DFT results

Calculations on Cu₃O (I4̄m2) with r2SCAN yield a magnetization M of 0.00 Bohr magnetons per atom.

Calculations on KAgO (I4/mmm) with HSE06 yield a magnetization M of 0.00 Bohr magnetons per atom.